Calculated properties

r²SCAN gives In2CuLa [I4/mmm, No. 139] an enthalpy of formation of -0.4 eV per atom. r²SCAN predicts that Y6Ga2O [P21/c] has a plasma energy of 1.17 eV, a √⟨v_F²⟩ of 1.72 ×10⁵ m/s, a figure of merit ρ_0λ of 69.5 ×10⁻¹⁶ Ω m², a smallest intraband plasma frequency of 1.02 eV, a max. plasma freq. of 1.29 eV and a ρλ along the most favorable axis of 57.0 ×10⁻¹⁶ Ω m².